Calculated properties

We ran r2SCAN+rVV10 on a surface O atom (bonded to 2 Ru, and to Si of the adsorbate; 0.5 Å above the adsorbate-free surface's top heavy atom) beside intact adsorbed SiF2 on Ru(0001), with a quarter layer of O in hcp hollows (2×2) (coverage 0.99 per nm²) (remark: a bond of the surface opens) and found that its bond length O-Ru is 2.17 Å and its bond length O-Si (to the adsorbate) is 1.67 Å.